ScTiVIr2 (space group #119)
functional: LDA
DOS near EF (about ±0.4 eV): 0.798 states/eV per atom

Ag9Zn2Ga (space group #123), substitutional cadmium on the zinc site (Cd_{Zn}), 1 out of 4
functional: r2SCAN
remark: doubtful: the k-mesh, or the interpolation on it, may be too coarse
lattice parameter along the a axis: 4.063 Å
c-axis length: 12.27 Å

zeta′-Ag2Ga
functional: PBEsol
V/N: 16 Å^3/atom

Na2SrCoO4 (space group #82)
functional: r2SCAN
remark: doubtful
directional harmonic mean hole mass ⟨1/mh*⟩⁻¹: 3.278 mₑ

MgZrPdAg(110) surface (space group #216), 18.6 Å thick
functional: TM
remark: doubtful: it includes the strain energy of another functional's geometry
E_surf: 1.6 J/m^2

Ta4NbSe4 (space group #87)
functional: PBEsol+DMFT
largest long-lived d-shell local moment in the paramagnetic state: 0.063 Bohr magnetons
maximum instantaneous local moment of a d shell: 1.601 Bohr magnetons
quasiparticle mass renormalization: 1.008

NbPtGe (space group #62)
functional: r2SCAN+SOC
V/N: 16 Å^3/atom

WRh3 (space group P63/mmc), (10-10) surface, 14.1 Å film
functional: r2SCAN
vacuum work function: 4.9 eV